Task: estimate the DFT (PBEsol) result for the (100) surface of Rb2NiBr5 (space group I4mm) (11.1 Å film).
Answer: max. atomic spin moment ms 0.663 μ_B

Q: What does DFT (PBEsol) give for the (010) surface of FeTa2O6 (space group C2/m) (5.6 Å film)?
A: The max. atomic spin moment ms is 3.482 μ_B.

Task: estimate the r2SCAN+rVV10 result for KCrS₂O₈ (space group P3̄).
Answer: max. atomic spin moment ms 2.567 μ_B

Task: estimate the hybrid DFT (HSE06) result for K2VBr6 (space group Fm-3m).
Answer: max. atomic spin moment ms 1.144 μ_B

Q: What does TASK give for a (100) slab of ScInCrF₆ (space group C2) (film thickness 11.6 Å)?
A: The max. atomic spin moment ms is 3.842 μ_B.

Q: What does DFT (r2SCAN) give for substitutional Ir on the Al site in 2H-AlN (1/24 substitution) (remark: doubtful: differences from other cells or methods may come from unequal k-meshes, smearings or other settings)?
A: The max. atomic spin moment ms is 0.921 μ_B.

Q: What does r2SCAN+D3(BJ) give for NpOI (space group P4/nmm)?
A: The max. atomic spin moment ms is 3.356 μ_B.

Task: estimate the hybrid DFT (HSE06) result for Ba₃CaRh₂O₉ (space group P3̄m1).
Answer: max. atomic spin moment ms 1.024 μ_B

Q: What does hybrid DFT (HSE06) give for a (010) slab of α-Cu₂V₂O₇ (film thickness 15.2 Å) (remark: not the ground state)?
A: The max. atomic spin moment ms is 0.773 μ_B.

Q: What does r2SCAN+rVV10 give for substitutional Mn on the vanadium site in α-V₂O₅ (1/8 substitution) (remark: doubtful: the result may have an error that comes from the set-up or the analysis)?
A: The max. atomic spin moment ms is 1.613 μ_B.

Q: What does SCAN+rVV10 give for UBiTe (space group P4/nmm)?
A: The max. atomic spin moment ms is 2.701 μ_B.

Task: estimate the hybrid DFT (HSE06) result for the (11-20) surface of CsReCl6 (space group R-3) (14.0 Å film).
Answer: max. atomic spin moment ms 1.390 μ_B

Task: estimate the DFT (r2SCAN) result for substitutional Zn on the Cu site in AgCuF₆ (space group R3̄) (1/4 substitution).
Answer: max. atomic spin moment ms 1.048 μ_B

Q: What does HSE12 give for a (010) slab of CsVSSe₂ (space group P1̄) (film thickness 13.1 Å)?
A: The max. atomic spin moment ms is 1.562 μ_B.

Q: What does r2SCAN+D3(BJ)-ATM give for P substituting for O (site 2 of 2) in BeH2O2 (space group P212121) (1 in 16) (remark: doubtful: the result may have an error that comes from the set-up or the analysis)?
A: The max. atomic spin moment ms is 0.114 μ_B.

Q: What does hybrid DFT (HSE06) give for a (100) slab of VO₂ (space group I4/m) (film thickness 10.0 Å)?
A: The max. atomic spin moment ms is 0.904 μ_B.

Task: estimate the DFT-LDA result for Y₂MnS₄ (space group I4₁/amd).
Answer: max. atomic spin moment ms 4.673 μ_B

Task: estimate the DFT (PBEsol) result for the (11-20) surface of FrCrSe2 (space group R3m) (5.8 Å film).
Answer: max. atomic spin moment ms 3.074 μ_B

Task: estimate the DFT-LDA result for a neutral Ga-on-As antisite in ordered GaP₀.₅As₀.₂₅Sb₀.₂₅ (space group Pm) (supercell size: 32 atoms).
Answer: max. atomic spin moment ms 0.001 μ_B

Q: What does DFT (r2SCAN) give for substitutional N on the O site (4-fold site) in In₆WO₁₂ (space group R3̄) (with 8.33% nitrogen) (remark: doubtful)?
A: The max. atomic spin moment ms is 0.578 μ_B.

Task: estimate the DFT (r2SCAN) result for a neutral Fe-on-Co antisite (8-fold site) in FeCoAl (space group P3m1) (supercell size: 36 atoms).
Answer: max. atomic spin moment ms 2.901 μ_B

Task: estimate the MS2 result for Ba₂LaFeO₆ (space group Fm3̄m) (remark: not the ground state).
Answer: max. atomic spin moment ms 2.457 μ_B

Task: estimate the mBJ result for Cs2CdNiF6 (space group Fm-3m) (remark: not the ground state).
Answer: max. atomic spin moment ms 1.866 μ_B

Q: What does LDA (VWN) give for the (0001) surface of rhombohedral NdOF (space group R-3m) (6.5 Å film)?
A: The max. atomic spin moment ms is 3.010 μ_B.